Computed values

strontium ruthenium hydride (Sr₂RuH₆) [Fm3̄m]
functional: GGA-PBE
magnetic moment per atom: 0.0 μB per atom

strontium tantalum oxide (Sr₂Ta₂O₇) [Cmcm]
functional: r²SCAN
magnetic moment per atom: 0.0 μB per atom

Hf₂ICl₅ [Amm2]
functional: r²SCAN
magnetic moment per atom: 0.0 μB per atom

Nd2Rh3Ge5 [Ibam]
functional: GGA-PBE
remark: 4f moments left out
magnetic moment per atom: 0.0 μB per atom

CrVO4 [I41md]
functional: r²SCAN
magnetic moment per atom: 0.5 μB per atom

Zr-Nb-Co compound Zr₃NbCo₂ [Fmm2]
functional: GGA-PBE
magnetic moment per atom: 0.0 μB per atom

Bi₂Ge₂TeSe₂S₂ [P3̄m1]
functional: r2SCAN+D4
magnetic moment per atom: 0.0 μB per atom

iron tin fluoride (FeSnF₆) [P1̄]
functional: r2SCAN+U
magnetic moment per atom: 0.0 μB per atom

PdCl2 [Immm]
functional: GGA-PBE
magnetic moment per atom: 0.0 μB per atom

ytterbium actinium beryllium silicide (YbAcBe₂Si₂) [P6₃/mmc]
functional: r²SCAN
magnetic moment per atom: 0.1 μB per atom

LaCrOSe₂ [C2/m]
functional: r²SCAN
remark: the magnetic order is undecided
magnetic moment per atom: 0.0 μB per atom

Lu-Ir-Be compound LuIrBe [I4₁md]
functional: r²SCAN
magnetic moment per atom: 0.0 μB per atom

AgAsF₆ [R3̄]
functional: r2SCAN+U
magnetic moment per atom: 0.0 μB per atom

AuTeS [P1̄]
functional: r2SCAN+D4
magnetic moment per atom: 0.0 μB per atom

lithium niobium selenide (Li₃NbSe₄) [P4̄3m]
functional: r²SCAN
magnetic moment per atom: 0.0 μB per atom

lutetium zinc aluminum germanide (LuZnAlGe₂) [P3̄m1]
functional: r²SCAN
magnetic moment per atom: 0.0 μB per atom